Computed values

Compound, System, Functional, Remark, Result
Ga vacancy with added 2 H near the interface of Al2O3 on GaN(0001), "0.8 Å into the GaN from interface 1, the Ga face, (0001), of GaN against Al2O3", HSE06 hybrid DFT, one site in one model; includes a wider rearrangement of the stack; this method missed its lab check, +5/+4 trap level above the GaN valence band edge 0.53 eV; +4/+3 trap level above the GaN valence band edge 0.67 eV; +3/0 trap level above the GaN valence band edge 1.00 eV; +3/-1 trap level above the GaN valence band edge 1.00 eV
interstitial O near the interface of Al2SiO5 on GaN(0001), "1.3 Å into the amorphous Al2SiO5 from interface 2, the N face, (000-1), of GaN against Al2SiO5, bonded to 2 Al + 1 Si at charge +2, bonded to 3 Al at charge -2", HISS, one site in one model; one charge is only metastable; the glass itself may hold the carrier; the defect moves or rebonds away from this site; the same calculation in HSE06 missed its lab check, +2/+1 trap level above the GaN valence band edge -0.32 eV
an N vacancy near the interface of pseudomorphic Al0.5Ga0.5N on GaN(0001), "3.5 Å into the Al0.5Ga0.5N from interface 1, the Ga face, (0001), of GaN against Al0.5Ga0.5N, at a site bonded to 2 Al + 2 Ga", r2SCAN meta-GGA, one site in one model; one charge is only metastable; the same calculation in HSE06 missed its lab check, +1/0 trap level above the GaN valence band edge 2.66 eV; 0/-1 trap level above the GaN valence band edge 3.04 eV
Ga-site vacancy close to the HfO2/GaN(0001) interface, "3.5 Å into the GaN from interface 1, the Ga face, (0001), of GaN against HfO2, at a site bonded to 4 N", TASK, one site in one model; the defect moves or rebonds away from this site; includes a wider rearrangement of the stack; the same calculation in HSE06 missed its lab check, +3/+2 trap level above the GaN valence band edge 0.83 eV; +2/-2 trap level above the GaN valence band edge 1.05 eV
"nitrogen dangling bond with three Ga neighbours plus an added F atom, near the interface of Si3N4 grown on the polar faces of GaN", "1.1 Å into the GaN from interface 2, the N face, (000-1), of GaN against Si3N4", r2SCAN meta-GGA, one site in one model; a lower structure may be missing; the passivant doesn't stay bonded at the defect; the defect moves or rebonds away from this site; a nearby site is lower; a lower state of another sort isn't counted; its depth differs with its charge; the same calculation in HSE06 missed its lab check, 0/-1 trap level above the GaN valence band edge 0.18 eV
N vacancy with added 2 H near the interface of pseudomorphic Al0.25Ga0.75N on GaN(0001), "1.6 Å into the GaN from interface 1, the Ga face, (0001), of GaN against Al0.25Ga0.75N", HISS, one site in one model; a metastable level in HSE06; its depth differs with its charge; the same calculation in HSE06 missed its lab check, +2/+1 trap level above the GaN valence band edge 0.13 eV
O-decorated V_N near the interface between SiO2 and GaN(1-100), 0.5 Å into the GaN from interface 1, HSE06 hybrid DFT, one site in one model; a metastable level; this method missed its lab check, +1/0 trap level above the GaN valence band edge 3.15 eV; 0/-1 trap level above the GaN valence band edge 2.72 eV